Simulation summary

At the rev-vdW-DF2 level, a sheet of TaWS4 (space group Pmmn) (3 layers) shows a theoretical energy gap of 0.0 eV. At the PBEsol level, a (11$\bar{2}$0)-oriented CrMo$_3$C$_2$N$_2$ surface (space group P3m1, No. 156) (5.6 Å thick) shows a net magnetic moment μ of 0.1 μB/atom.